Computed values

When C20H16Br2 (P-1) (-0.8% biaxial strain in the (001) plane) is calculated with DSH, the calculated lowest direct bandgap is 5.729 eV. When TiGa2 (Cmmm) (-2.4% uniaxial strain along [010]) is calculated with DFT-r2SCAN, the cell volume per atom is 15.2 Å³ per atom. When AsOF (P2_1/c, no. 14) is calculated with SevenNet-0+D3(BJ) (machine-learned potential), the bulk modulus B0 is 16 GPa. We ran rVV10 on C16H24I4CuN2 (C2, no. 5) and found that its formation energy from the elements is -0.22 eV/atom. When Mg2HgCdSe4 (P3m1, no. 156) is calculated with DD-PBE0, the calculated band gap is 1.33 eV. When VPt3Se6Te2 (P3m1, no. 156) (-2% uniaxial strain along [11-20]) is calculated with HSE06+D3(BJ), the calculated band gap is 0.00 eV. When Mg4PdAg2 (R-3m) is calculated with DFT-HSE06, the cell volume per atom is 19.4 Å³ per atom. We ran optB88-vdW on BaCaTaNbO6 (F-43m) (+3% uniaxial strain along [001]) and found that its density of states N(E) averaged over approximately EF ± 0.2 eV is 0.288 states/eV per atom, its E(ε) − E(0) is 10.48 meV/atom and its axial stress under uniaxial loading (tensile positive) is 8.103 GPa. We ran DFT-r2SCAN on FeCoSi (Pnma, no. 62) (at 2.5 GPa) (remark: doubtful) and found that its cell volume per atom is 10.9 Å³ per atom. We ran DFT-PBEsol on Ti4ZnSiC2 (P-6m2, no. 187) and found that its cell volume per atom is 13.0 Å³ per atom. We ran HSE12 on LaYCo2CSi2 (Cm, no. 8) and found that its density of states N(E) averaged over approximately EF ± 0.2 eV is 0.371 states/eV per atom. We ran DFT-HSE06 on PuIn2 (Cmmm, no. 65) (+1.5% biaxial strain in the (100) plane) (remark: not the ground state) and found that its net magnetic moment μ is 0.00 Bohr magnetons per atom. When YRh2GaGe (P4/nmm, no. 129) is calculated with DFT-PBEsol, the density of states N(E) averaged over approximately EF ± 0.2 eV is 0.613 states/eV per atom, the Hill shear modulus is 39.29 GPa, the polycrystalline Young's modulus (Hill) is 108.4 GPa, the single-crystal elastic constant C11 is 186.0 GPa, the single-crystal elastic constant C12 is 129.4 GPa and the single-crystal elastic constant C13 is 132.1 GPa. When NpPt2Ge2 (I4/mmm) is calculated with optB86b-vdW (remark: not the ground state; doubtful: it includes the strain energy of another functional's geometry), the formation energy from the elements is -0.38 eV/atom. We ran DFT-r2SCAN on Lu2CCl2 (R-3m, no. 166) (-2% uniaxial strain along [1-100]) (remark: doubtful) and found that its conduction-band effective mass is 0.47 m_e. We ran PBEsol+D3 on CaPb2 (R-3m, no. 166) and found that its calculated band gap is 0.00 eV.